First-principles data

formula & space group & case & method & remark & isotropic hyperfine coupling constant of ¹⁷⁷Hf [MHz] & ¹⁷⁷Hf dipolar HFC A$_{dip}$ (A∥ = A$_{iso}$ + 2A_dip) [MHz] \\
\hline
monoclinic HfO2 & P21/c & Lu on Hf's site next to Zr on Hf's site, charge 0, spin 1/2, about C1 symmetry, nucleus: Hf with 7 O at 2.04 to 2.20 Å, 2.11 Å from the atom with the most spin & r²SCAN on HSE06 geometries & the isotropic part lacks core polarization & -18.2 & -0.61 \\